Relaxed structures from a DFT study of CF2 adsorbed on hydroxylated monoclinic ZrO2(001), with 7.5 bridging OH per nm²

They can include metastable forms and reference structures, such as a clean host or a free molecule. Learned potentials proposed many of the starting structures, and made any amorphous part.

A slab (CF2H16O72Zr32), relaxed in r2SCAN+rVV10 with the first 36 atoms held:
123
Lattice="10.2553 0 0 0 10.4642 0 0 0 29" pbc="T T F"
H 3.344 1.965 5.001
H 8.471 1.965 5.001
H 3.344 7.197 5
H 8.47 7.197 5.002
O 3.894 1.322 5.456
O 9.021 1.323 5.457
O 3.893 6.554 5.456
O 9.021 6.554 5.457
H 0.603 0.282 5.557
H 5.73 0.278 5.562
H 0.602 5.511 5.561
H 5.73 5.51 5.561
O 4.349 3.903 5.783
O 9.478 3.904 5.783
O 4.349 9.136 5.783
O 9.477 9.136 5.783
O 1.222 0.825 6.076
O 6.349 0.824 6.078
O 1.222 6.057 6.077
O 6.349 6.056 6.077
Zr 3.026 5.014 6.702
Zr 8.153 5.014 6.702
Zr 3.026 10.246 6.702
Zr 8.154 10.246 6.702
Zr 5.121 2.435 6.93
Zr 10.249 2.435 6.93
Zr 5.122 7.667 6.93
Zr 10.249 7.667 6.93
O 1.74 3.493 7.247
O 6.868 3.492 7.246
O 1.74 8.725 7.247
O 6.868 8.724 7.247
O 3.649 1.244 8.036
O 8.777 1.244 8.037
O 3.649 6.476 8.036
O 8.777 6.476 8.037
O 4.069 3.922 8.341
O 9.196 3.926 8.343
O 4.069 9.155 8.333
O 9.195 9.155 8.336
O 0.86 1.64 8.848
O 5.994 1.632 8.83
O 5.994 6.863 8.834
O 0.858 6.872 8.852
Zr 2.493 2.804 9.245
Zr 7.622 2.799 9.239
Zr 2.497 8.034 9.238
Zr 7.625 8.027 9.24
Zr 4.754 0.228 9.67
Zr 9.884 0.218 9.67
Zr 4.763 5.455 9.672
Zr 9.891 5.454 9.688
O 1.316 4.289 9.999
O 6.442 4.282 9.996
O 1.306 9.51 9.993
O 6.428 9.499 9.996
O 3.183 1.338 10.628
O 8.321 1.336 10.616
O 3.188 6.569 10.633
O 8.311 6.567 10.654
O 3.665 3.888 10.932
O 8.788 3.881 10.93
O 3.65 9.115 10.909
O 8.779 9.099 10.915
O 5.547 0.958 11.525
O 5.551 6.184 11.539
O 0.396 0.913 11.568
O 0.39 6.145 11.593
Zr 2.106 5.001 11.898
Zr 7.218 4.999 11.883
Zr 2.084 10.213 11.875
Zr 7.217 10.229 11.857
Zr 4.351 2.42 12.309
Zr 9.504 2.429 12.298
Zr 4.328 7.642 12.3
Zr 9.45 7.642 12.337
O 0.918 3.534 12.674
O 6.038 3.542 12.672
O 0.85 8.767 12.689
O 5.944 8.86 12.714
O 2.76 1.302 13.215
O 7.93 1.295 13.196
O 2.757 6.535 13.236
O 7.858 6.519 13.307
O 3.244 4.002 13.543
O 8.384 3.996 13.518
O 3.186 9.206 13.482
O 8.338 9.22 13.473
O 5.1 1.714 14.248
O 5.08 6.944 14.226
O 10.212 1.789 14.328
O 10.151 6.979 14.373
Zr 6.874 2.707 14.564
Zr 1.742 2.787 14.614
Zr 1.706 7.991 14.617
Zr 6.748 8.086 14.596
Zr 3.804 0.203 14.835
Zr 8.994 0.184 14.811
Zr 8.904 5.417 14.89
Zr 3.837 5.46 14.941
O 5.606 4.21 15.364
O 0.474 4.456 15.369
O 0.592 9.714 15.382
O 5.655 9.803 15.392
H 6.314 10.457 15.719
O 7.622 1.235 15.765
O 2.487 1.316 15.788
H 1.107 5.1 15.762
O 2.381 6.494 15.773
H 1.207 10.318 15.843
O 8.207 9.005 15.948
O 7.397 6.372 15.983
O 3.021 9.059 16.034
O 8.084 3.824 16.083
O 2.91 3.892 16.123
H 6.065 4.569 16.135
H 8.633 3.175 16.531
H 3.423 3.225 16.587
C 6.45 7.115 16.604
H 3.546 8.46 16.573
F 5.253 6.256 16.863
H 8.027 9.006 16.892
F 6.838 7.398 17.876

A slab (CF2H16O72Zr32), relaxed in r2SCAN+rVV10 with the first 36 atoms held:
123
Lattice="10.2553 0 0 0 10.4642 0 0 0 29" pbc="T T F"
H 3.344 1.965 5.001
H 8.471 1.965 5.001
H 3.344 7.197 5
H 8.47 7.197 5.002
O 3.894 1.322 5.456
O 9.021 1.323 5.457
O 3.893 6.554 5.456
O 9.021 6.554 5.457
H 0.603 0.282 5.557
H 5.73 0.278 5.562
H 0.602 5.511 5.561
H 5.73 5.51 5.561
O 4.349 3.903 5.783
O 9.478 3.904 5.783
O 4.349 9.136 5.783
O 9.477 9.136 5.783
O 1.222 0.825 6.076
O 6.349 0.824 6.078
O 1.222 6.057 6.077
O 6.349 6.056 6.077
Zr 3.026 5.014 6.702
Zr 8.153 5.014 6.702
Zr 3.026 10.246 6.702
Zr 8.154 10.246 6.702
Zr 5.121 2.435 6.93
Zr 10.249 2.435 6.93
Zr 5.122 7.667 6.93
Zr 10.249 7.667 6.93
O 1.74 3.493 7.247
O 6.868 3.492 7.246
O 1.74 8.725 7.247
O 6.868 8.724 7.247
O 3.649 1.244 8.036
O 8.777 1.244 8.037
O 3.649 6.476 8.036
O 8.777 6.476 8.037
O 4.069 3.923 8.333
O 9.197 3.924 8.336
O 4.068 9.16 8.338
O 9.2 9.158 8.337
O 0.865 1.634 8.844
O 0.861 6.868 8.84
O 5.987 6.877 8.846
O 5.981 1.646 8.855
Zr 2.5 2.796 9.24
Zr 7.626 2.797 9.238
Zr 2.493 8.037 9.239
Zr 7.624 8.037 9.239
Zr 4.755 0.223 9.685
Zr 9.893 0.221 9.68
Zr 4.762 5.452 9.668
Zr 9.881 5.456 9.671
O 1.304 4.27 9.993
O 6.447 4.285 9.982
O 1.314 9.516 10.007
O 6.444 9.53 9.982
O 8.317 1.336 10.633
O 3.185 6.566 10.616
O 8.312 6.567 10.624
O 3.177 1.337 10.659
O 3.661 3.869 10.905
O 8.786 3.873 10.922
O 3.658 9.114 10.914
O 8.787 9.11 10.914
O 0.406 6.164 11.548
O 0.408 0.936 11.575
O 5.514 0.911 11.591
O 5.519 6.139 11.562
Zr 2.1 5.006 11.846
Zr 7.21 4.983 11.872
Zr 2.102 10.228 11.901
Zr 7.222 10.222 11.876
Zr 4.337 2.421 12.332
Zr 9.456 2.413 12.311
Zr 9.471 7.649 12.303
Zr 4.354 7.666 12.301
O 6.035 8.753 12.645
O 5.997 3.54 12.678
O 0.855 3.579 12.711
O 0.88 8.785 12.677
O 7.894 1.29 13.229
O 2.774 6.536 13.196
O 7.89 6.515 13.211
O 2.739 1.304 13.32
O 3.2 4.006 13.451
O 8.329 3.966 13.504
O 3.241 9.207 13.49
O 8.353 9.206 13.494
O 10.224 1.741 14.333
O 5.077 7.005 14.309
O 10.193 6.978 14.292
O 5.056 1.803 14.351
Zr 1.678 2.841 14.557
Zr 6.843 2.788 14.636
Zr 1.724 7.979 14.571
Zr 6.864 7.991 14.592
Zr 3.812 5.457 14.827
Zr 3.891 0.198 14.904
Zr 8.926 0.204 14.865
Zr 8.928 5.441 14.852
O 5.737 9.7 15.292
O 0.503 4.447 15.413
O 5.66 4.463 15.401
O 0.478 9.6 15.43
O 2.375 6.441 15.733
O 7.612 1.327 15.793
H 1.154 5.097 15.772
O 7.599 6.542 15.784
O 2.995 3.825 15.918
H 6.272 5.049 15.884
O 3.019 8.98 15.927
H 1.083 10.183 15.918
H 6.294 10.236 15.886
O 2.302 1.298 16
O 8.094 3.891 16.085
O 8.08 9.109 16.078
H 8.608 3.251 16.584
H 8.624 8.479 16.556
H 3.303 3.391 16.724
C 3.255 0.944 16.945
H 2.974 8.899 16.883
F 3.676 2.063 17.674
F 2.618 0.198 17.921

A slab (CF2H16O72Zr32), relaxed in r2SCAN+rVV10 with the first 36 atoms held:
123
Lattice="10.2553 0 0 0 10.4642 0 0 0 29" pbc="T T F"
H 3.344 1.965 5.001
H 8.471 1.965 5.001
H 3.344 7.197 5
H 8.47 7.197 5.002
O 3.894 1.322 5.456
O 9.021 1.323 5.457
O 3.893 6.554 5.456
O 9.021 6.554 5.457
H 0.603 0.282 5.557
H 5.73 0.278 5.562
H 0.602 5.511 5.561
H 5.73 5.51 5.561
O 4.349 3.903 5.783
O 9.478 3.904 5.783
O 4.349 9.136 5.783
O 9.477 9.136 5.783
O 1.222 0.825 6.076
O 6.349 0.824 6.078
O 1.222 6.057 6.077
O 6.349 6.056 6.077
Zr 3.026 5.014 6.702
Zr 8.153 5.014 6.702
Zr 3.026 10.246 6.702
Zr 8.154 10.246 6.702
Zr 5.121 2.435 6.93
Zr 10.249 2.435 6.93
Zr 5.122 7.667 6.93
Zr 10.249 7.667 6.93
O 1.74 3.493 7.247
O 6.868 3.492 7.246
O 1.74 8.725 7.247
O 6.868 8.724 7.247
O 3.649 1.244 8.036
O 8.777 1.244 8.037
O 3.649 6.476 8.036
O 8.777 6.476 8.037
O 4.073 3.926 8.337
O 9.195 3.928 8.339
O 4.069 9.156 8.336
O 9.196 9.155 8.333
O 0.86 1.645 8.846
O 5.989 1.636 8.841
O 5.992 6.866 8.844
O 0.854 6.878 8.855
Zr 2.496 2.805 9.239
Zr 7.62 2.805 9.239
Zr 2.498 8.029 9.238
Zr 7.628 8.029 9.241
Zr 4.753 0.224 9.671
Zr 9.89 0.22 9.669
Zr 4.765 5.453 9.681
Zr 9.883 5.455 9.685
O 1.316 4.298 9.982
O 6.441 4.284 10.007
O 1.319 9.518 9.983
O 6.432 9.503 9.993
O 3.184 1.335 10.624
O 8.313 1.335 10.617
O 3.189 6.568 10.633
O 8.304 6.569 10.659
O 3.659 3.878 10.915
O 8.786 3.882 10.914
O 3.659 9.105 10.922
O 8.789 9.101 10.906
O 5.534 0.933 11.548
O 0.391 0.907 11.562
O 0.385 6.143 11.591
O 5.535 6.168 11.576
Zr 7.228 10.238 11.846
Zr 2.094 4.99 11.877
Zr 7.229 4.996 11.901
Zr 2.082 10.215 11.873
Zr 4.342 2.417 12.304
Zr 9.481 2.433 12.301
Zr 4.328 7.645 12.312
Zr 9.464 7.654 12.333
O 0.907 3.52 12.644
O 6.006 3.553 12.678
O 0.87 8.771 12.677
O 5.982 8.81 12.711
O 2.762 1.283 13.211
O 7.901 1.304 13.196
O 2.767 6.521 13.23
O 7.865 6.537 13.321
O 3.225 3.974 13.494
O 8.368 3.975 13.49
O 3.201 9.198 13.505
O 8.327 9.238 13.451
O 5.064 1.746 14.292
O 10.204 1.774 14.31
O 5.096 6.973 14.333
O 10.182 7.037 14.351
Zr 6.851 2.748 14.571
Zr 1.736 2.759 14.592
Zr 1.714 8.021 14.637
Zr 6.805 8.073 14.558
Zr 8.937 0.226 14.829
Zr 3.799 0.209 14.852
Zr 3.797 5.437 14.866
Zr 9.018 5.431 14.903
O 0.61 4.471 15.287
O 5.605 4.37 15.431
O 0.532 9.697 15.399
O 5.63 9.68 15.412
O 7.501 1.212 15.735
O 2.471 1.31 15.784
O 2.484 6.559 15.793
H 6.28 10.33 15.773
O 8.145 3.751 15.927
H 1.167 5.007 15.882
H 6.209 4.953 15.92
O 8.12 9.059 15.92
H 1.144 10.284 15.883
O 7.43 6.532 16.002
O 2.949 3.877 16.078
O 2.965 9.124 16.087
H 3.494 3.247 16.557
H 3.48 8.485 16.584
H 8.429 8.623 16.725
H 8.098 3.667 16.883
C 8.386 6.178 16.944
F 8.808 7.299 17.67
F 7.753 5.434 17.923

A slab (CF2H16O72Zr32), relaxed in r2SCAN+rVV10 with the first 36 atoms held:
123
Lattice="10.2553 0 0 0 10.4642 0 0 0 29" pbc="T T F"
H 3.344 1.965 5.001
H 8.471 1.965 5.001
H 3.344 7.197 5
H 8.47 7.197 5.002
O 3.894 1.322 5.456
O 9.021 1.323 5.457
O 3.893 6.554 5.456
O 9.021 6.554 5.457
H 0.603 0.282 5.557
H 5.73 0.278 5.562
H 0.602 5.511 5.561
H 5.73 5.51 5.561
O 4.349 3.903 5.783
O 9.478 3.904 5.783
O 4.349 9.136 5.783
O 9.477 9.136 5.783
O 1.222 0.825 6.076
O 6.349 0.824 6.078
O 1.222 6.057 6.077
O 6.349 6.056 6.077
Zr 3.026 5.014 6.702
Zr 8.153 5.014 6.702
Zr 3.026 10.246 6.702
Zr 8.154 10.246 6.702
Zr 5.121 2.435 6.93
Zr 10.249 2.435 6.93
Zr 5.122 7.667 6.93
Zr 10.249 7.667 6.93
O 1.74 3.493 7.247
O 6.868 3.492 7.246
O 1.74 8.725 7.247
O 6.868 8.724 7.247
O 3.649 1.244 8.036
O 8.777 1.244 8.037
O 3.649 6.476 8.036
O 8.777 6.476 8.037
O 4.072 3.925 8.341
O 9.194 3.92 8.339
O 4.065 9.155 8.34
O 9.199 9.157 8.334
O 0.868 1.63 8.839
O 5.985 1.642 8.847
O 0.869 6.862 8.825
O 5.989 6.872 8.849
Zr 2.499 2.8 9.24
Zr 7.619 2.804 9.244
Zr 2.492 8.031 9.239
Zr 7.627 8.035 9.237
Zr 4.754 0.22 9.672
Zr 9.884 0.228 9.676
Zr 4.768 5.454 9.686
Zr 9.889 5.455 9.665
O 1.311 4.277 9.99
O 6.446 4.287 10.005
O 1.296 9.496 10.013
O 6.436 9.514 9.986
O 3.191 1.336 10.627
O 8.315 1.344 10.627
O 3.187 6.574 10.644
O 8.315 6.568 10.632
O 3.661 3.879 10.922
O 8.793 3.895 10.935
O 3.646 9.114 10.926
O 8.784 9.113 10.904
O 0.434 6.189 11.508
O 0.407 0.944 11.561
O 5.536 0.921 11.559
O 5.517 6.147 11.589
Zr 2.091 5.003 11.869
Zr 7.234 5.005 11.907
Zr 2.084 10.222 11.886
Zr 7.222 10.218 11.863
Zr 4.37 2.412 12.3
Zr 9.48 2.446 12.315
Zr 9.469 7.63 12.292
Zr 4.314 7.651 12.325
O 6.028 3.546 12.686
O 0.904 3.561 12.683
O 0.849 8.816 12.735
O 5.983 8.782 12.67
O 2.788 1.287 13.218
O 7.896 1.311 13.214
O 7.894 6.556 13.237
O 2.74 6.499 13.289
O 3.255 3.957 13.487
O 8.366 4.016 13.546
O 3.212 9.204 13.517
O 8.329 9.221 13.471
O 10.238 6.891 14.174
O 5.09 1.769 14.333
O 10.199 1.79 14.295
O 5.051 6.978 14.296
Zr 1.729 2.76 14.589
Zr 6.889 2.775 14.614
Zr 6.824 8.007 14.579
Zr 1.601 8.051 14.645
Zr 3.832 0.194 14.846
Zr 8.942 0.218 14.813
Zr 3.91 5.357 14.792
Zr 8.935 5.5 14.994
O 0.571 9.85 15.291
O 0.526 4.327 15.41
O 5.683 4.45 15.37
O 5.676 9.696 15.404
H 1.212 0.034 15.662
H 6.31 5.15 15.715
O 7.366 6.457 15.742
O 2.478 1.299 15.788
O 7.605 1.28 15.79
H 6.317 10.34 15.773
F 2.628 6.481 15.867
O 8.204 9.007 15.944
O 2.984 9.046 16.014
O 2.985 3.908 16.072
O 8.085 3.861 16.118
H 1.016 4.708 16.151
H 8.628 3.218 16.582
H 3.482 3.268 16.589
C 0.465 7.431 16.693
O 9.92 6.523 16.857
H 8.262 8.726 16.86
H 2.746 9.056 16.946
F 0.779 8.072 17.881

A slab (H16O72Zr32), relaxed in r2SCAN+rVV10 with the first 36 atoms held:
120
Lattice="10.2553 0 0 0 10.4642 0 0 0 29" pbc="T T F"
H 3.344 1.965 5.001
H 8.471 1.965 5.001
H 3.344 7.197 5
H 8.47 7.197 5.002
O 3.894 1.322 5.456
O 9.021 1.323 5.457
O 3.893 6.554 5.456
O 9.021 6.554 5.457
H 0.603 0.282 5.557
H 5.73 0.278 5.562
H 0.602 5.511 5.561
H 5.73 5.51 5.561
O 4.349 3.903 5.783
O 9.478 3.904 5.783
O 4.349 9.136 5.783
O 9.477 9.136 5.783
O 1.222 0.825 6.076
O 6.349 0.824 6.078
O 1.222 6.057 6.077
O 6.349 6.056 6.077
Zr 3.026 5.014 6.702
Zr 8.153 5.014 6.702
Zr 3.026 10.246 6.702
Zr 8.154 10.246 6.702
Zr 5.121 2.435 6.93
Zr 10.249 2.435 6.93
Zr 5.122 7.667 6.93
Zr 10.249 7.667 6.93
O 1.74 3.493 7.247
O 6.868 3.492 7.246
O 1.74 8.725 7.247
O 6.868 8.724 7.247
O 3.649 1.244 8.036
O 8.777 1.244 8.037
O 3.649 6.476 8.036
O 8.777 6.476 8.037
O 9.187 3.906 8.33
O 4.063 9.154 8.345
O 9.195 9.153 8.335
O 4.067 3.921 8.373
O 0.882 1.612 8.832
O 6.006 1.612 8.806
O 0.9 6.83 8.768
O 6.007 6.825 8.831
Zr 7.603 2.809 9.245
Zr 2.495 8.016 9.233
Zr 7.611 8.036 9.228
Zr 2.495 2.798 9.266
Zr 9.918 5.443 9.631
Zr 4.75 0.242 9.672
Zr 9.89 0.23 9.675
Zr 4.759 5.461 9.722
O 1.311 4.243 10.029
O 1.272 9.451 10.037
O 6.395 9.483 10.024
O 6.376 4.196 10.135
O 3.205 1.345 10.636
O 8.329 1.361 10.619
O 8.34 6.545 10.587
O 3.192 6.586 10.662
O 8.791 3.918 10.905
O 3.65 9.13 10.934
O 8.754 9.123 10.884
O 3.641 3.921 11.027
O 0.504 6.249 11.383
O 5.621 1.065 11.492
O 0.415 0.937 11.56
O 5.549 6.24 11.55
Zr 2.067 5.019 11.947
Zr 7.253 5.038 11.95
Zr 2.059 10.185 11.891
Zr 7.22 10.243 11.867
Zr 9.443 7.592 12.202
Zr 9.436 2.472 12.288
Zr 4.322 7.677 12.337
Zr 4.399 2.423 12.358
O 0.876 3.572 12.722
O 0.81 8.788 12.792
O 5.921 8.932 12.779
O 5.782 3.916 13.009
O 7.798 6.699 13.09
O 2.853 1.228 13.194
O 7.931 1.278 13.216
O 8.317 3.928 13.45
O 2.833 6.485 13.358
O 3.181 9.172 13.508
O 8.361 9.214 13.451
O 3.21 3.829 13.665
O 0.056 6.581 13.862
O 5.218 1.657 14.242
O 10.237 1.712 14.269
O 5.249 6.928 14.267
Zr 1.74 2.574 14.528
Zr 6.953 8.009 14.519
Zr 4.535 5.093 14.599
Zr 1.574 7.901 14.595
Zr 7.025 2.851 14.714
Zr 3.954 0.116 14.815
Zr 8.972 0.188 14.824
O 0.573 9.71 15.37
Zr 9.727 5.587 15.47
O 5.758 9.628 15.485
O 1.086 4.179 15.709
O 5.909 4.237 15.67
O 2.661 1.276 15.779
O 7.722 1.293 15.84
O 7.76 6.409 15.804
H 1.237 10.269 15.808
O 3.05 8.781 15.911
H 6.369 10.236 15.942
H 1.895 4.707 16.016
H 7.162 5.646 15.96
O 8.257 8.97 15.983
O 8.592 3.842 16.068
O 3.288 5.382 16.18
O 0.648 6.918 16.239
H 8.864 8.434 16.505
H 8.901 3.173 16.684
H 3.001 8.628 16.858
H 3.564 5.389 17.099
